Computed values

B3LYP gives GeTiO4 (F-43m) (-3% biaxial strain in the (001) plane) a computed band gap of 6.22 eV.
DFT (PBE) predicts that Ba4GaTaO8 (C2/m) has a shortest distance from Ba to its first shell of neighbours of 2.745 Å and a longest distance from Ba to its first shell of neighbours of 3.022 Å.